| compound | space group | method | BaAg2HfSe4–BaAg2HfS4 mixing energy (I222 endmembers as reference) [meV/atom] |
|---|---|---|---|
| BaAg2HfSeS3 | P1 | AM05 | 1.804 |